Simulation summary

PBEsol gives B3-type AlN with Fe at 4.17% cation-site occupancy (stress-free, one quasi-random Al46Fe2N48 cell) (remark: not checked against measurements) a unit-cell parameter a of 4.381 angstrom.
r²SCAN+rVV10 predicts that planar-constrained hexagonal h-AlN doped with Si on 6.25% of cation sites and charge-balanced by 2.08% cation vacancies (clamped to the wurtzite phase's (0001) plane at -3% biaxial strain, one quasi-random Al44Si3N48 cell) (remark: not checked against measurements) has a unit-cell parameter a of 3.002 angstrom and a c-axis length of 4.678 angstrom.
r²SCAN+rVV10 gives layered hexagonal GaN alloyed with Mg and Sn (12.5% and 12.5% of the cation sublattice, respectively), flat layers imposed (stress-free, one quasi-random Ga36Mg6Sn6N48 cell) (remark: not checked against measurements) a unit-cell parameter a of 3.380 angstrom and a c-axis length of 4.669 angstrom.
LDA gives Na/Nb co-doped BaTiO3 perovskite (1 Na replacing Ba and 1 Nb replacing Ti per 8 f.u.) (one quasi-random cell, stress-free, space group R3m, pseudocubic axes a ≤ b ≤ c) (remark: not checked against measurements) a cell parameter a of 3.947 angstrom, a cell parameter along the b axis of 3.947 angstrom, a cell length c of 3.947 angstrom, a V/Z of 61.50 Å3, a mean metal–anion–metal bridging angle between octahedra of 173.9 deg and a maximum deviation from 90° of the angles between lattice vectors of 0.1 deg.
LDA predicts that polar Pca2₁ ZrO2 containing Nd on 6.25% of cation sites together with compensating O-site vacancies on 1.56% of O sites ((001) film at 0% biaxial strain, one quasi-random Zr30Nd2O63 cell) (remark: not checked against measurements) has a unit-cell parameter a of 5.234 angstrom, a unit-cell edge b of 5.039 angstrom and a c-axis length of 5.069 angstrom.
HSE06 gives polar orthorhombic (Pca21) ZrO2 with N on 1.56% of the anion sites and Cl on 1.56% of the anion sites (stress-free, Zr32O62NCl cell) (remark: not checked against measurements) a unit-cell parameter a of 5.286 angstrom, a unit-cell edge b of 5.076 angstrom and a c-axis length of 5.100 angstrom.